Computed values

compound	space group	functional	elastic constant C33 [GPa]	elastic constant C44 [GPa]	Poisson's ratio (Hill average)	longitudinal speed of sound in a polycrystal [km/s]	transverse speed of sound in a polycrystal [km/s]	elastic Debye temperature [K]
NbMoVCrC2	P4mm	HSE06	528.4	155.2	0.243	8.252	4.809	708.3